According to ωB97M(2)//PBE0-D3(BJ), the gas-phase reaction W(vtms)(CO)5 → W(CO)5 + SiMe3(vinyl) (vtms: vinyltrimethylsilane) (remark: this method missed its lab check) has a bond dissociation enthalpy at 298 K of 161.5 kJ mol⁻¹.
At the CCSD(T)//PBE0-D3(BJ) level, the gas-phase reaction Hf(tBu)Cl3 → HfCl3 + tBu (remark: not checked against measurements) shows a bond dissociation enthalpy at 298 K of 284.0 kJ mol⁻¹.
According to r2SCAN-D4//PBE0-D3(BJ), the gas-phase reaction Fe(dmae)2 → Fe(dmae) + dmae (dmae: 2-dimethylaminoethoxo) (remark: not checked against measurements; the functionals disagree widely; a ground state's spin is unsure) has a bond dissociation enthalpy at 298 K of 422.1 kJ mol⁻¹.
At the ωB97M(2)//PBE0-D3(BJ) level, the gas-phase reaction BCl(OH)2 → B(OH)2 + Cl (remark: not checked against measurements) shows a bond dissociation enthalpy at 298 K of 509.8 kJ mol⁻¹.
At the PBE0-D3(BJ) level, the gas-phase reaction SnMe3(SiCl3) → SnMe3 + SiCl3 shows a bond dissociation enthalpy at 298 K of 284.7 kJ mol⁻¹ and an entropy change of the reaction at 298 K and 1 bar of 177 J/(mol K).
According to r2SCAN-D4//PBE0-D3(BJ), the gas-phase reaction SbCl2(OMe) → SbCl2 + OMe (remark: not checked against measurements) has a bond dissociation enthalpy at 298 K of 285.6 kJ mol⁻¹.
At the r2SCAN-D4//PBE0-D3(BJ) level, the gas-phase reaction FeCpMe(CO)2 → FeCp(CO)2 + Me shows a bond dissociation enthalpy at 298 K of 175.2 kJ mol⁻¹.
At the ωB97M-V//PBE0-D3(BJ) level, the gas-phase reaction SiCl2(OiPr)2 → SiCl(OiPr)2 + Cl shows a bond dissociation enthalpy at 298 K of 494.9 kJ mol⁻¹, a free energy change ΔG for the reaction at 298 K, 1 bar of 448 kJ mol⁻¹, a free energy change ΔG for the reaction at 500 K, 1 bar of 416 kJ mol⁻¹ and a free energy change ΔG for the reaction at 700 K, 1 bar of 384 kJ mol⁻¹.
According to r2SCAN-D4//PBE0-D3(BJ), the gas-phase reaction PCl2(OMe) → PCl2 + OMe (remark: not checked against measurements) has a bond dissociation enthalpy at 298 K of 335.9 kJ mol⁻¹.
According to CCSD(T)//PBE0-D3(BJ), the gas-phase reaction RhCp(CO)2 → Rh(CO)2 + Cp (remark: not checked against measurements) has a bond dissociation enthalpy at 298 K of 394.9 kJ mol⁻¹.
At the ωB97M(2)//PBE0-D3(BJ) level, the gas-phase reaction Rh(dmap)3 → Rh(dmap)2 + dmap (dmap: 1-dimethylamino-2-propoxo) (remark: not checked against measurements) shows a bond dissociation enthalpy at 298 K of 223.6 kJ mol⁻¹.
According to ωB97M-V//PBE0-D3(BJ), the gas-phase reaction PH2(iPr) → PH2 + iPr has a bond dissociation enthalpy at 298 K of 284.5 kJ mol⁻¹, a free energy change ΔG for the reaction at 298 K, 1 bar of 232 kJ mol⁻¹, a free energy change ΔG for the reaction at 500 K, 1 bar of 197 kJ mol⁻¹ and a free energy change ΔG for the reaction at 700 K, 1 bar of 162 kJ mol⁻¹.
At the r2SCAN-D4//PBE0-D3(BJ) level, the gas-phase reaction BCl2(NSi2H6) → BCl2 + NSi2H6 (NSi2H6: disilylamido) (remark: not checked against measurements) shows a bond dissociation enthalpy at 298 K of 527.1 kJ mol⁻¹.
At the PBE0-D3(BJ) level, the gas-phase reaction SbH2Ph → SbH2 + Ph (remark: not checked against measurements) shows a bond dissociation enthalpy at 298 K of 270.3 kJ mol⁻¹ and an entropy change of the reaction at 298 K and 1 bar of 150 J/(mol K).
At the ωB97M(2)//PBE0-D3(BJ) level, the gas-phase reaction SiF4(NH2Me) → SiF4 + MeNH2 (remark: not checked against measurements) shows a bond dissociation enthalpy at 298 K of 47.6 kJ mol⁻¹.
At the CCSD(T)//PBE0-D3(BJ) level, the gas-phase reaction GaMe2(OEt) → GaMe2 + OEt (remark: not checked against measurements) shows a bond dissociation enthalpy at 298 K of 410.8 kJ mol⁻¹.
According to CCSD(T)//PBE0-D3(BJ), the gas-phase reaction CuCl(thf) → CuCl + THF (thf: tetrahydrofuran) has a bond dissociation enthalpy at 298 K of 160.4 kJ mol⁻¹.
At the ωB97M-V//PBE0-D3(BJ) level, the gas-phase reaction MoF5(SH) → MoF5 + SH (remark: not checked against measurements) shows a bond dissociation enthalpy at 298 K of 105.7 kJ mol⁻¹, a free energy change ΔG for the reaction at 298 K, 1 bar of 55 kJ mol⁻¹, a free energy change ΔG for the reaction at 500 K, 1 bar of 21 kJ mol⁻¹ and a free energy change ΔG for the reaction at 700 K, 1 bar of -12 kJ mol⁻¹.
According to ωB97M(2)//PBE0-D3(BJ), the gas-phase reaction TaF5(py) → TaF5 + pyridine (py: pyridine) (remark: not checked against measurements) has a bond dissociation enthalpy at 298 K of 145.1 kJ mol⁻¹.
At the PBE0-D3(BJ) level, the gas-phase reaction BBr3(AsH3) → BBr3 + AsH3 (remark: this method missed its lab check) shows a bond dissociation enthalpy at 298 K of 23.3 kJ mol⁻¹ and an entropy change of the reaction at 298 K and 1 bar of 149 J/(mol K).
At the ωB97M(2)//PBE0-D3(BJ) level, the gas-phase reaction NbCl4(OiPr) → NbCl4 + OiPr (remark: not checked against measurements) shows a bond dissociation enthalpy at 298 K of 344.2 kJ mol⁻¹.
According to r2SCAN-D4//PBE0-D3(BJ), the gas-phase reaction HfEt → Hf + Et (remark: not checked against measurements; spin-orbit coupling is treated only roughly) has a bond dissociation enthalpy at 298 K of 217.9 kJ mol⁻¹.
According to PBE0-D3(BJ), the gas-phase reaction SnH3(NHMe) → SnH3 + NHMe (remark: not checked against measurements) has a bond dissociation enthalpy at 298 K of 262.9 kJ mol⁻¹ and an entropy change of the reaction at 298 K and 1 bar of 156 J/(mol K).
According to r2SCAN-D4//PBE0-D3(BJ), the gas-phase reaction TiF4(NH3) → TiF4 + NH3 (remark: not checked against measurements) has a bond dissociation enthalpy at 298 K of 74.8 kJ mol⁻¹.
According to r2SCAN-D4//PBE0-D3(BJ), the gas-phase reaction Al(OAc)3 → Al(OAc)2 + OAc (remark: not checked against measurements) has a bond dissociation enthalpy at 298 K of 544.4 kJ mol⁻¹.
According to ωB97M(2)//PBE0-D3(BJ), the gas-phase reaction Ge(tBu)Cl3 → GeCl3 + tBu has a bond dissociation enthalpy at 298 K of 319.5 kJ mol⁻¹.
According to CCSD(T)//PBE0-D3(BJ), the gas-phase reaction TiEtCl3 → TiEtCl2 + Cl has a bond dissociation enthalpy at 298 K of 413.8 kJ mol⁻¹.
At the r2SCAN-D4//PBE0-D3(BJ) level, the gas-phase reaction FeBr → Fe + Br (remark: a ground state's spin is unsure) shows a bond dissociation enthalpy at 298 K of 314.4 kJ mol⁻¹.
According to ωB97M(2)//PBE0-D3(BJ), the gas-phase reaction Lu(OiPr)3 → Lu(OiPr)2 + OiPr (remark: not checked against measurements) has a bond dissociation enthalpy at 298 K of 441.0 kJ mol⁻¹.
According to PBE0-D3(BJ), the gas-phase reaction Fe(CO)4(OH2) → Fe(CO)3(OH2) + CO (remark: this method missed its lab check; a ground state's spin is unsure) has a bond dissociation enthalpy at 298 K of 98.7 kJ mol⁻¹ and an entropy change of the reaction at 298 K and 1 bar of 191 J/(mol K).
At the ωB97M-V//PBE0-D3(BJ) level, the gas-phase reaction YCp2(SiMe3) → YCp2 + SiMe3 (remark: not checked against measurements) shows a bond dissociation enthalpy at 298 K of 259.3 kJ mol⁻¹, a free energy change ΔG for the reaction at 298 K, 1 bar of 209 kJ mol⁻¹, a free energy change ΔG for the reaction at 500 K, 1 bar of 172 kJ mol⁻¹ and a free energy change ΔG for the reaction at 700 K, 1 bar of 136 kJ mol⁻¹.
According to PBE0-D3(BJ), the gas-phase reaction W(iPr)F5 → WF5 + iPr has a bond dissociation enthalpy at 298 K of 177.6 kJ mol⁻¹ and an entropy change of the reaction at 298 K and 1 bar of 211 J/(mol K).